{"formula": "Cu3In2GaSe6", "sg": "C2, monoclinic", "xc": "HSE06 hybrid DFT", "calculated smallest valence-to-conduction band separation at the same k-point [eV]": 0.99}
{"formula": "HfZr2N4", "sg": "Cmcm, orthorhombic", "xc": "HSE06 hybrid DFT", "calculated smallest valence-to-conduction band separation at the same k-point [eV]": 0.97}
{"formula": "ordered Hf0.5Zr0.5O2", "sg": "P2_1/c, monoclinic", "xc": "r2SCAN meta-GGA", "calculated smallest valence-to-conduction band separation at the same k-point [eV]": 4.28}
{"formula": "GaGeO3", "sg": "Cc, monoclinic", "xc": "HSE06 hybrid DFT", "calculated smallest valence-to-conduction band separation at the same k-point [eV]": 2.99}